DFT results

formula  space group  case  functional  remark  formation enthalpy [eV]
GaNi2  P6_3/mmc  neutral Ga-site vacancy, Ga-rich regime  r²SCAN  Another defect let the crystal relax to a form that is 6 meV per atom lower, so the crystal may be unstable, though in a metal so small a gain may come from the sampling of k-points  1.44
IrCaO4  P2_1  neutral Ca-site vacancy, Ca-rich regime  r²SCAN  -  8.44
Ga29Mn6  P-1  neutral Ga-site vacancy, Wyckoff 2i, x = 0.05, y = 0.9, z = 0.02, gallium-rich growth  r²SCAN  -  0.19
Ni3Si  Pm-3m  neutral Ni-site vacancy, Ni-rich regime  r²SCAN  -  1.55
A15 Nb3Sn  Pm-3n  neutral Sn vacancy, Sn-rich  r²SCAN  ends as Nb on Sn's site beside a vacancy of Nb  2.83
CuSr2TeO6  I4/m  neutral Sr-site vacancy, Sr-rich regime  r²SCAN  -  8.54
MnFe4B2P  I4/mcm  neutral P vacancy, P-rich  r²SCAN  -  2.55
RuLaSi  P4/nmm  neutral Si-site vacancy, Si-rich regime  r²SCAN  -  4.06